Ir-Co-Al compound IrCo<sub>3</sub>Al<sub>4</sub> (space group P4/mmm)
functional: PBEsol+DMFT
largest lasting moment of a d shell in the paramagnet: 0.195 μB
largest instantaneous moment of a d shell: 1.338 μB
mass enhancement of the quasiparticles: 1.423

ZrNbGa2Sb2 (space group P4mm)
functional: PBEsol+DMFT
largest lasting moment of a d shell in the paramagnet: 0.142 μB
largest instantaneous moment of a d shell: 1.756 μB
mass enhancement of the quasiparticles: 1.048

TiNbMoGa (space group P4mm)
functional: PBEsol+DMFT
largest lasting moment of a d shell in the paramagnet: 0.103 μB
largest instantaneous moment of a d shell: 1.738 μB
mass enhancement of the quasiparticles: 1.111

calcium copper oxide Ca<sub>3</sub>Cu<sub>2</sub>O<sub>5</sub> (space group Immm)
functional: PBEsol+DMFT
largest lasting moment of a d shell in the paramagnet: 0.504 μB
largest instantaneous moment of a d shell: 0.857 μB
mass enhancement of the quasiparticles: 4.715